{"compound": "Sn-Bi compound SnBi", "system": "thin film exposing the (100) face, film thickness ~9 Å", "method": "PBEsol", "remark": "doubtful", "density of states within about 0.2 eV of the Fermi energy [states/eV per atom]": 0.509}
{"compound": "LiRh2As (lithium rhodium arsenide)", "space_group": "No. 225", "system": "(110) facet, 10.3 Å slab", "method": "r2SCAN", "density of states within about 0.2 eV of the Fermi energy [states/eV per atom]": 0.420}
{"compound": "W-Mo compound W4Mo", "system": "thin film exposing the (100) face, approx. thickness: 13 Å, orientation: {211} (parent cubic basis)", "method": "WC", "density of states within about 0.2 eV of the Fermi energy [states/eV per atom]": 0.726}
{"compound": "TiNbAlC (titanium niobium aluminum carbide)", "space_group": "No. 164", "system": "(11-20) facet, 7.7 Å slab", "method": "PBEsol", "density of states within about 0.2 eV of the Fermi energy [states/eV per atom]": 0.662}
{"compound": "Ti-Mn-Co compound Ti2MnCo", "space_group": "No. 123", "method": "r2SCAN", "remark": "doubtful", "density of states within about 0.2 eV of the Fermi energy [states/eV per atom]": 0.389, "spin polarisation near the Fermi level [%]": 26.24}
{"compound": "hexagonal nickel(II) sulfide", "method": "PBEsol", "density of states within about 0.2 eV of the Fermi energy [states/eV per atom]": 0.621}
{"compound": "triniobium tin (Nb3Sn)", "space_group": "No. 221", "method": "WC", "remark": "doubtful: the k-mesh, or the interpolation on it, may be too coarse", "density of states within about 0.2 eV of the Fermi energy [states/eV per atom]": 0.994}
{"compound": "Rh3Si2 (rhodium silicide)", "system": "thin film exposing the (0001) face, thickness ≈ 10 Å, Co substituted for the outermost Rh", "method": "LDA", "density of states within about 0.2 eV of the Fermi energy [states/eV per atom]": 0.766, "largest atomic spin magnetic moment [μB]": 0.000}
{"compound": "NbWS2Se2", "space_group": "No. 8", "method": "optB88-vdW", "density of states within about 0.2 eV of the Fermi energy [states/eV per atom]": 0.513}
{"compound": "tantalum carbide (TaC)", "system": "thin film exposing the (001) face, thickness ≈ 11 Å, Nb substituted for the outermost Ta", "method": "PBE", "density of states within about 0.2 eV of the Fermi energy [states/eV per atom]": 0.337}
{"compound": "PtNiGeSi(100)", "space_group": "No. 31", "system": "3.5 Å slab", "method": "LDA", "density of states within about 0.2 eV of the Fermi energy [states/eV per atom]": 0.614}
{"compound": "lautite (CuAsS)", "space_group": "No. 62", "system": "(001) facet, 8.2 Å slab", "method": "PBEsol", "density of states within about 0.2 eV of the Fermi energy [states/eV per atom]": 0.529}
{"compound": "FeB-type titanium monosilicide", "space_group": "No. 62", "method": "WC", "density of states within about 0.2 eV of the Fermi energy [states/eV per atom]": 0.299}
{"compound": "NbGa3", "space_group": "I4/mmm", "system": "(100) surface, 5.7 Å film", "method": "PBE", "density of states within about 0.2 eV of the Fermi energy [states/eV per atom]": 0.721}
{"compound": "NiTe", "space_group": "R-3m", "system": "sheet, 2 layers", "method": "LDA (VWN)", "density of states within about 0.2 eV of the Fermi energy [states/eV per atom]": 0.737}
{"compound": "WMoN2 (tungsten molybdenum nitride)", "space_group": "No. 25", "system": "(100) facet, 4.3 Å slab", "method": "PBEsol", "density of states within about 0.2 eV of the Fermi energy [states/eV per atom]": 0.704}